DFT results

Within r2SCAN, Sr2Ca2Ru4SiGe3 [I4mm] (+2.4% biaxial strain in the (001) plane) (remark: without LO-TO splitting) is found to have a highest Γ-point phonon frequency of 345 1/cm.
Within PBEsol, FrK3Cl4 [Cmmm] (remark: without LO-TO splitting) is found to have a highest Γ-point phonon frequency of 160 1/cm.
TiRuFeGe [F-43m] (+3% uniaxial deformation along [001]) was studied in WC (remark: without LO-TO splitting), where its highest Γ-point phonon frequency equals 270 1/cm.
LaCuSe2 [C2/m] was studied in r2SCAN (remark: without LO-TO splitting), where its highest Γ-point phonon frequency equals 194 1/cm.
YScCu4 [C2/m] was studied in HSE06 (remark: without LO-TO splitting), where its highest Γ-point phonon frequency equals 253 1/cm.
InGaBAlP4 [Pm] (-2.4% uniaxial strain along [001]) was studied in MACE-MPA-0 (machine-learned potential) (remark: without LO-TO splitting), where its highest Γ-point phonon frequency equals 516 1/cm.
Within HSE06, Zn3MoN4 [I-42m] (remark: without LO-TO splitting) is found to have a highest Γ-point phonon frequency of 885 1/cm.
Au4CuGaAs [P4/mmm] was studied in HSE06 (remark: doubtful: it relaxed to a cell whose proportions differ from the given one's by over 8%; without LO-TO splitting), where its highest Γ-point phonon frequency equals 162 1/cm.
CsCl-type ruthenium aluminide was studied in PET-MAD-S 1.6 (machine-learned potential) (remark: without LO-TO splitting), where its highest Γ-point phonon frequency equals 320 1/cm.
Within HSE06, NiCu2Sn2 [P-6m2] (remark: without LO-TO splitting) is found to have a highest Γ-point phonon frequency of 236 1/cm.
FrKCl2 [R-3m] was studied in PBEsol (remark: without LO-TO splitting), where its highest Γ-point phonon frequency equals 142 1/cm.
Zr5Mo [C2/m] was studied in HSE06 (remark: without LO-TO splitting), where its highest Γ-point phonon frequency equals 205 1/cm.
Within HSE06, IrRhCdIn [F-43m] (remark: without LO-TO splitting) is found to have a highest Γ-point phonon frequency of 186 1/cm.
Within r2SCAN, CaAl2Se4 [I-4] (remark: without LO-TO splitting) is found to have a highest Γ-point phonon frequency of 391 1/cm.
SrPt2Cd3 [P6/mmm] was studied in SevenNet-l3i5 (machine-learned potential) (remark: without LO-TO splitting), where its highest Γ-point phonon frequency equals 183 1/cm.
Within PET-OMAD-S (machine-learned potential), BaAs [C2/m] (remark: without LO-TO splitting) is found to have a highest Γ-point phonon frequency of 225 1/cm.
Within PET-OMAD-S (machine-learned potential), ordered VGe0.5Sn0.5 [Pmm2] (remark: without LO-TO splitting) is found to have a highest Γ-point phonon frequency of 306 1/cm.
Within MACE-MPA-0 (machine-learned potential), Y2Te3 [Fddd] (remark: without LO-TO splitting) is found to have a highest Γ-point phonon frequency of 174 1/cm.
Within PBEsol, Hf2Sn2O [P-3m1] (remark: without LO-TO splitting) is found to have a highest Γ-point phonon frequency of 370 1/cm.
CaY2InS [P4/mmm] was studied in WC (remark: without LO-TO splitting), where its highest Γ-point phonon frequency equals 442 1/cm.
Within MACE-MPA-0 (machine-learned potential), L12 TiPd3 (remark: without LO-TO splitting) is found to have a highest Γ-point phonon frequency of 215 1/cm.
TaAlCu4 [F-43m] was studied in HISS (remark: without LO-TO splitting), where its highest Γ-point phonon frequency equals 364 1/cm.
Within r2SCAN, B4P2AsSb [Amm2] (under 2.5 GPa) (remark: without LO-TO splitting) is found to have a highest Γ-point phonon frequency of 772 1/cm.
Within HSE06, Ta4W [R-3m] (same cell size and shape as V4W) (remark: without LO-TO splitting) is found to have a highest Γ-point phonon frequency of 257 1/cm.
In4GaPAs4 [R3m] (+4.5% equibiaxial strain in (0001)) was studied in r2SCAN (remark: without LO-TO splitting), where its highest Γ-point phonon frequency equals 338 1/cm.
Cu5Ag [P-6m2] was studied in PET-OMAD-S (machine-learned potential) (remark: without LO-TO splitting), where its highest Γ-point phonon frequency equals 249 1/cm.
Within r2SCAN, B4N2PAs [P3m1] (remark: without LO-TO splitting) is found to have a highest Γ-point phonon frequency of 1002 1/cm.
Within PBEsol, CmNi2 [Fd-3m] (remark: not the ground state; without LO-TO splitting) is found to have a highest Γ-point phonon frequency of 277 1/cm.
Within HSE06, SrMg2Zn2 [C2/m] (remark: without LO-TO splitting) is found to have a highest Γ-point phonon frequency of 237 1/cm.
Within PET-OMat-S (machine-learned potential), La2AgAuIn2Ga4 [C2] (+0.8% equibiaxial strain in (001)) (remark: without LO-TO splitting) is found to have a highest Γ-point phonon frequency of 214 1/cm.
Within EAM (force field), Zr3PtCu2Al3 [P-62m] (remark: doubtful: it relaxed to a cell whose proportions differ from the given one's by over 8%; without LO-TO splitting) is found to have a highest Γ-point phonon frequency of 336 1/cm.
Na2Sn2O5 [C2/m] was studied in MACE-MPA-0 (machine-learned potential) (remark: without LO-TO splitting), where its highest Γ-point phonon frequency equals 750 1/cm.